{"compound": "atomic Cl adsorbed on hydroxylated wurtzite ZnO(10-10), with 3.0 terminal OH, 3.0 bridging OH and 3.0 H2O per nm²", "system": "coverage 0.75 per nm²", "method": "r²SCAN+rVV10", "deformation energy of the surface [eV]": 0.59, "interaction energy of the deformed adsorbate and surface [eV]": -1.78, "nonlocal dispersion term of the adsorption energy [eV]": -0.16, "zero-point energy change on adsorption [eV]": 0.02, "highest harmonic wavenumber of the adsorbate [cm-1]": 168}